First-principles data

compound, space group, case, measured, method, remark, result
free-standing (110) slab of monoclinic (P21/c) Hf0.5Zr0.5O2 with 10 cation layers, -, "Hf and Zr in alternate planes, bare", -, r2SCAN on r2SCAN+rVV10 geometries, not checked against measurements, E_surf (mean of both faces) 1.58 J/m^2; energy measured from that of the bulk P21/c monoclinic structure 376.8 meV per cation; parent bulk phase energy with the monoclinic (P21/c) bulk set to zero 0.3 meV per cation; abs. face-to-face vacuum-level offset 0.08 eV
Al3Ni2 (10-12) surface, "P-3m1, no. 164", "outer planes as cut: AlNi/Al/AlNi/AlNi at depths of 0.0/0.7/1.5/2.0 Å, axes: 4.0 × 4.0 × 4.9 Å", -, rev-vdW-DF2, not checked against measurements, E_surf 2.32 J/m^2
a free-standing (100) film of 6 cation layers cut from antipolar orthorhombic (Pbca) HfO2, -, "indexed on a 10.0 × 5.2 × 5.0 Å cell, at -3% biaxial strain, bare", -, r2SCAN on r2SCAN+rVV10 geometries, not checked against measurements; it may have no barrier to the lower form; only metastable, "E_surf (mean of both faces, relative to the equally strained crystal) 2.11 J/m^2; energy with respect to strain-free monoclinic bulk (P21/c) 688.3 meV per cation; abs. face-to-face vacuum-level offset 0.00 eV"
"antipolar o-ZrO2 (001) film (Pbca, freestanding, 6 cation layers thick)", -, "indexed on a 10.1 × 5.3 × 5.1 Å cell, with 5 H2O taken up on each face per 53 Å² cell", -, r2SCAN on r2SCAN+rVV10 geometries, the same calculation in r2SCAN+rVV10 missed its lab check, "E_surf (mean of both faces, relative to the crystal and free H2O at 0 K) -0.39 J/m^2; energy of adsorption on the initially bare film, per H2O (negative when energetically favoured) -1.436 eV"
free-standing rutile (P42/mnm) SnO2(001) slab with 8 cation layers, -, bare, -, r2SCAN+rVV10, not checked against measurements, E_surf (mean of both faces) 2.34 J/m^2; excess energy over the rutile-type (P42/mnm) bulk crystal 821.6 meV per cation; abs. face-to-face vacuum-level offset 0.00 eV
PtSi (201) surface, "Pnma, no. 62", "outer planes as cut: Pt/Si/Pt/Si at depths of 0.0/0.1/0.3/0.6 Å, axes: 5.7 × 3.6 × 6.0 Å", -, r2SCAN+rVV10//rev-vdW-DF2, not checked against measurements, E_surf 1.76 J/m^2
Si2W, -, "(2 1 -1) free surface, C11b structure, unreconstructed, vicinal to (110), third lowest-energy edge termination in PBEsol at midway chemical potentials, whose least coordinated atom is W with 5 neighbours, with 1 fewer Si atom per period than the crystal and its terraces would have", -, DFT-PBEsol, not checked against measurements, E_surf (chemical potentials midway between the pure elements' limits) 3.48 J/m^2
free-standing rutile (P42/mnm) GeO2(001) slab with 13 cation layers, -, bare, -, PBEsol on r2SCAN+rVV10 geometries, not checked against measurements, E_surf (mean of both faces) 2.16 J/m^2; excess energy over the rutile-type (P42/mnm) bulk crystal 402.2 meV per cation; abs. face-to-face vacuum-level offset 0.00 eV
"freestanding (110) film of cubic-phase CeO2 (fluorite, space group Fm-3m) with a thickness of 9 cation layers", -, bare, -, LDA on r2SCAN+rVV10 geometries, not checked against measurements, "E_surf (mean of both faces) 1.34 J/m^2; energy relative to the bulk cubic (fluorite, Fm-3m) phase 387.9 meV per cation; abs. face-to-face vacuum-level offset 0.00 eV"
RhSi (110) surface, "Pnma, no. 62", "outer planes as cut: Si/Si/Rh/Rh at depths of 0.0/0.4/0.8/0.9 Å, axes: 5.6 × 3.1 × 6.4 Å", -, RPBE//rev-vdW-DF2, not checked against measurements, E_surf (at mid-range chemical potentials) 1.62 J/m^2
Al, Fm-3m, "(132) surface, unreconstructed, vicinal to (111)", "Al (fcc, Fm-3m): mean surface energy 1.169 J/m² (polycrystal, ultrasonic measurement)", LDA on rescaled PBEsol geometries, not checked against measurements, E_surf 1.16 J/m^2
Si2V (10-13) surface, "P6_222, no. 180", outer planes as cut: V/Si2/Si/V2 at depths of 0.0/0.3/0.6/0.9 Å, -, r2SCAN+rVV10//rev-vdW-DF2, not checked against measurements, E_surf (at mid-range chemical potentials) 2.84 J/m^2
"a free-standing (11-20) film of 6 cation layers cut from α (corundum, R-3c) Al2O3", -, "indexed on a 4.8 × 4.8 × 13.0 Å cell, at -2% biaxial strain, bare", -, r2SCAN on r2SCAN+rVV10 geometries, not checked against measurements, "E_surf (mean of both faces, relative to the equally strained crystal) 2.25 J/m^2; energy relative to the bulk α (corundum, R-3c) phase without strain 434.0 meV per cation; energy of the equally strained crystal that it was cut from relative to the bulk α (corundum, R-3c) phase without strain 34.9 meV per cation; abs. face-to-face vacuum-level offset 0.00 eV"
free-standing slab model of the anatase (I41/amd) TiO2 (001) surface containing 6 cation layers, -, "2×2 cell, with 6 H2O taken up on each face per 57 Å² cell", -, r2SCAN on r2SCAN+rVV10 geometries, the same calculation in r2SCAN+rVV10 missed its lab check, "E_surf (mean of both faces, relative to the crystal and free H2O at 0 K) -0.46 J/m^2; energy of adsorption on the initially bare film, per H2O (negative when energetically favoured) -0.970 eV"
Al2Cu (112) surface, "I4/mcm, no. 140", "outer planes as cut: Al/Al2Cu2/Al/Al at depths of 0.0/0.7/1.3/2.1 Å, axes: 6.0 × 6.0 × 4.9 Å", -, rev-vdW-DF2, not checked against measurements, E_surf 1.28 J/m^2
free-standing (01-11) film of 6 cation layers cut from hexagonal (P-3m1) La2O3, -, "indexed on a 3.9 × 3.9 × 6.1 Å cell, 2×1 cell, with 5 H2O taken up on each face per 55 Å² cell", -, r2SCAN on r2SCAN+rVV10 geometries, the same calculation in r2SCAN+rVV10 missed its lab check, "E_surf (mean of both faces, relative to the crystal and free H2O at 0 K) -0.79 J/m^2; energy of adsorption on the initially bare film, per H2O (negative when energetically favoured) -1.055 eV"
a free-standing (010) film of 10 cation layers cut from β (C2/m) Ga2O3, -, "indexed on a 12.2 × 3.0 × 5.8 Å cell, with 10 H2O taken up on each face per 69 Å² cell", -, PBEsol on r2SCAN+rVV10 geometries, the same calculation in r2SCAN+rVV10 missed its lab check, "E_surf (mean of both faces, relative to the crystal and free H2O at 0 K) -1.08 J/m^2; energy of adsorption on the initially bare film, per H2O (negative when energetically favoured) -1.053 eV"
CoSi2 (110) surface, -, "fluorite structure, unreconstructed, terrace ending in a whole Si-Co-Si layer, vicinal to (111), third lowest-energy edge termination in PBEsol at midway chemical potentials, whose least coordinated atom is Co with 4 neighbours, with 1 fewer Si atom per period than the crystal and its terraces would have", -, DFT-PBEsol, not checked against measurements, E_surf (chemical potentials midway between the pure elements' limits) 2.83 J/m^2
Ni2Si (111) surface, "Pnma, no. 62", "outer planes as cut: Si/Ni/Ni/Ni at depths of 0.0/0.6/0.7/0.9 Å, axes: 5.0 × 3.7 × 7.0 Å", -, rev-vdW-DF2, not checked against measurements, E_surf (at mid-range chemical potentials) 2.55 J/m^2; E_surf (Si-poor limit) 2.48 J/m^2; E_surf (Si-rich limit) 2.62 J/m^2
free-standing (100) film of 5 cation layers cut from body-centred tetragonal (P42/mnm) GaN, -, "indexed on a 5.5 × 5.5 × 3.2 Å cell, bare", -, r2SCAN+rVV10, not checked against measurements, E_surf (mean of both faces) 1.49 J/m^2; energy relative to bulk wurtzite (P63mc) 449.9 meV per cation; energy of the crystal that it was cut from relative to the bulk wurtzite (P63mc) phase 125.9 meV per cation; abs. face-to-face vacuum-level offset 0.00 eV
RuAl, Pm-3m, "(111) surface, outer planes as cut: Al/Ru/Al/Ru at depths of 0.0/0.9/1.7/2.6 Å", -, r2SCAN+rVV10//rev-vdW-DF2, not checked against measurements, E_surf (at mid-range chemical potentials) 2.87 J/m^2